According to r²SCAN, BiRhGeO6 (P-31c) has an electric field gradient (EFG) Vzz at bismuth nuclei of -13.2 ×10²¹ V/m², a Bi-site field-gradient asymmetry parameter of 0.00, an unsigned quadrupole coupling constant (QCC) of Bi of 134 MHz, a highest Bi NQR frequency of 22.4 MHz, an electric field gradient (EFG) Vzz at rhodium nuclei of -14.1 ×10²¹ V/m² and a Rh-site field-gradient asymmetry parameter of 0.00.